DFT results

When tetragonal Nd4Ni3O8 [I4/mmm] is calculated with r2SCAN, the Néel temperature excluding 4f moments is 311 K, the molecular-field ordering temperature without the contribution of the 4f moments is 761 K, the paramagnetic Curie temperature θp with 4f moments omitted is 147 K, the total magnon bandwidth W_mag is 530 meV, the speed of the fastest magnons is 56 km/s and the lowest magnon velocity is 3.5 km/s.

We ran r²SCAN+U shifted to the HSE06 gap on cubic F6MnPu [Fm-3m] and found that its refractive index in the long-wavelength limit is 1.65, its high-frequency dielectric constant is 2.71, its refractive index at a wavelength of 589 nm is 1.76, its photon energy hν at the 1 per micron onset of direct absorption is 3.31 eV, its calculated optical absorption onset relative to Eg is 0.63 eV and its photon energy hν at the 10 per micron onset of direct absorption is 3.36 eV.

When monoclinic C10H6N8 [P21/c] is calculated with r²SCAN+rVV10, the E_above_hull is 359 meV/atom, the atomization energy per atom is 5.18 eV per atom and the crystal density is 1.65 g/cc.

When monoclinic Li3Rh2S6U [C2/m] is calculated with r2SCAN, the magnetic moment is 0.00 μB/atom.

When cubic CoMn2S4 [Fd-3m] is calculated with r2SCAN, the occupation n_3d per Co atom is 7.5, the occupied Co 3d band centre relative to EF is -2.66 eV, the occupation n_3d per Mn atom is 5.3, the occupied Mn 3d band centre relative to EF is -3.45 eV, the occupation n_3p per S atom is 4.8 and the occupied S 3p band centre relative to EF is -3.78 eV.

When monoclinic As2La6SeTe3 [C2/m] is calculated with r²SCAN+rVV10, the occupied As 4p band centre relative to EF is -2.70 eV, the occupation n_5s per Te atom is 1.6, the occupied Te 5s band centre relative to EF is -12.01 eV, the occupation n_5p per Te atom is 4.4, the occupied Te 5p band centre relative to EF is -3.72 eV and the occupation n_4p per Se atom is 4.4.

We ran r2SCAN on tetragonal CMnPdSc2 [P4/mmm] and found that its wavelength of the reflectance dip is 480 nm and its R at the reflectance dip is 37 %.

When tetragonal B2Ir2Zn [I4/mmm] is calculated with r2SCAN, the Drude plasma frequency is 2.93 eV, the Fermi-surface rms average of vF is 5.35 ×10⁵ m/s, the ρ0 × λ is 36.7 ×10⁻¹⁶ Ω m², the minimum plasma energy ħω_p is 1.18 eV, the plasma frequency along the direction where it is highest is 3.50 eV and the resistivity × MFP along the best axis is 27.1 ×10⁻¹⁶ Ω m².